With LAK on r2SCAN geometries, we obtain for a Ga atom (bonded to 4 O at 1.82 to 1.96 Å) in amorphous gallium zinc oxide with an atomic Ga:Zn ratio of 2:1 (defect-free, quenched sample 3) (remark: such values missed their lab check; a learned potential made the glass) a ⁷¹Ga quadrupole coupling constant (C_Q) of 18.1 MHz.